Computed values

## CO adsorbed on Si-terminated CoSi2(111) precovered with 16.1 Si per nm², 1.12 nm² cell
rev-vdW-DF2 results
shortest bond from adsorbate C to surface Si: 1.85 Å
C-O bond length within the adsorbate: 1.15 Å

## Hacac adsorbed on Ni/Si-terminated NiSi(111), Hacac: acetylacetone (enol)
rev-vdW-DF2 results
shortest bond from adsorbate C to surface Si: 1.94 Å
shortest bond from adsorbate O to surface Si: 1.76 Å
shortest bond from adsorbate O to surface Ni: 2.10 Å
longest C-C bond length within the adsorbate: 1.55 Å
longest C-O bond length within the adsorbate: 1.51 Å